First-principles data

Compound	Symmetry	Functional	Frohlich binding (hole) [meV]	Frohlich binding (electron) [meV]
Ca3(BO3)2	R-3c	r²SCAN	324	164
tin monoxide	Pmn2₁	r²SCAN	66	41
SrTaSbO₆	P-31c	r²SCAN	452	200
scandium(III) selenide	Fddd	r²SCAN	34	35